DFT results

Q: What does r²SCAN give for the (201) surface of MgZnSe2 [P-4m2]?
A: The surface energy is 0.5 J/m2.

Q: What does r²SCAN give for the (111) surface of ScVRu2 [Fm-3m]?
A: The surface energy is 2.7 J/m2.

Task: estimate the r²SCAN result for the (10-1) surface of Bi2O2(SO3) [P1].
Answer: surface energy 0.4 J/m2

Task: estimate the r²SCAN result for the (2-1-11) surface of Ba13Au14As14 [P-3].
Answer: surface energy 0.6 J/m2

Q: What does r²SCAN give for the (01-12) surface of ilmenite-type calcium metaplumbate?
A: The surface energy is 0.9 J/m2.

Q: What does r²SCAN give for the (331) surface of La2Pt2O7 [Fd-3m] (remark: may be polar)?
A: The surface energy is 1.3 J/m2.

Q: What does r2SCAN+rVV10 give for the (211) surface of AgI [Fm-3m] (remark: perhaps lowered by a distortion)?
A: The surface energy is 0.3 J/m2.

Q: What does r2SCAN+rVV10 give for the (010) surface of CuGaTeSe [Cc]?
A: The surface energy is 0.5 J/m2.

Q: What does r2SCAN+rVV10 give for the (001) surface of RbYTe4 [P4/nbm] (remark: may be polar)?
A: The surface energy is 0.6 J/m2.

Task: estimate the r²SCAN result for the (151) surface of ScAgAl3 [Cmmm].
Answer: surface energy 0.9 J/m2

Q: What does r²SCAN give for the (10-10) surface of Zr3W2Si3C [P63/mcm]?
A: The surface energy is 2.0 J/m2.

Task: estimate the r2SCAN+rVV10 result for the (001) surface of Zn3AsTe2 [Cmc21].
Answer: surface energy 0.5 J/m2

Task: estimate the r2SCAN+rVV10 result for the (111) surface of CaCo2O4 [P2/m] (no spin).
Answer: surface energy 1.3 J/m2

Task: estimate the r²SCAN result for the (101) surface of CuIn23Sb8S48 [Pm].
Answer: surface energy 0.2 J/m2

Q: What does r2SCAN+rVV10 give for the (100) surface of Be3Se2S [Cmc21]?
A: The surface energy is 0.7 J/m2.

Q: What does r2SCAN+rVV10 give for the (110) surface of Th3ReC4 [Pmmm]?
A: The surface energy is 1.6 J/m2.